Calculated properties

Crystal & Theory & Stretched Ta-C bond length in the TS geometry (bond breaking) [Å] & abs(ν$_{imag}$) at the TS, rigid slab [cm^-1] & net Bader charge on the adsorbate in the activated complex [e] & ΔE$_{ZPE}$‡ for the forward reaction [eV] \\
\hline
dissociation of adsorbed Ta(CO)$_3$ to adsorbed Ta(CO)$_2$ and CO on N-terminated ε-TaN(10$\bar{1}$1) & rev-vdW-DF2 & 2.97 & 69 & -1.57 & -0.03 \\